YCuSTe [P21/c], (010) surface, 11.0 Å film
functional: SevenNet-0+D3(BJ) (machine-learned potential)
γ$_{surf}$: 0.92 J/m²

MnNi$_3$ [I4/mmm], (100) surface, 8.8 Å film
functional: DFT-HSE06
remark: doubtful: it includes the strain energy of another functional's geometry
γ$_{surf}$: 1.81 J/m²

Sc3Se2S [Immm], (001) surface, 5.7 Å film
functional: r2SCAN+SOC
γ$_{surf}$: 0.79 J/m²

VRu$_3$ [Pm$\bar{3}$m], (111) surface, 10.8 Å film
functional: DFT-r2SCAN
γ$_{surf}$: 2.40 J/m²

RbKMnF6 [F-43m], (110) surface, 5.9 Å film
functional: DFT-r2SCAN
γ$_{surf}$: 0.19 J/m²

CaPd2Sn [Pna21], (100) surface, 11.2 Å film
functional: BEEF-vdW
remark: doubtful: it includes the strain energy of another functional's geometry
γ$_{surf}$: 0.89 J/m²

BeH$_2$ [I$\bar{4}$2d], (110) surface, 8.3 Å film
functional: DFT (LDA)
remark: doubtful: it includes the strain energy of another functional's geometry
γ$_{surf}$: 1.07 J/m²

ordered IrIn$_{0.2}$Ga$_{0.8}$ [P4/mmm], (110) surface, 6.3 Å film
functional: DFT-HSE06
remark: doubtful: it includes the strain energy of another functional's geometry
γ$_{surf}$: 1.71 J/m²